First-principles data

| Crystal | Space group | Method | Result |
|---|---|---|---|
| La8CoNi2 | C2/m | r2SCAN meta-GGA | ħω_p 1.94 eV; square root of the mean-square Fermi velocity 2.26 ×10⁵ m/s; ρλ 32.0 ×10⁻¹⁶ Ω m²; lowest plasma frequency ωp 1.66 eV; ωp,max 2.24 eV; ρλ product along the best axis 25.2 ×10⁻¹⁶ Ω m² |
| Hf3Ni8Cu | R3m | r2SCAN meta-GGA | E_f -0.4 eV atom⁻¹ |
| SrAtF | P4/nmm | r2SCAN+rVV10 | cell volume per atom 28 Å³ per atom |
| cubic GaTlFr2F6 | #225 | r2SCAN meta-GGA | Bader partial charge averaged over Fr sites 0.93 e; Bader partial charge averaged over Tl sites 0.88 e; Bader partial charge averaged over Ga sites 2.18 e; Bader partial charge averaged over F sites -0.82 e |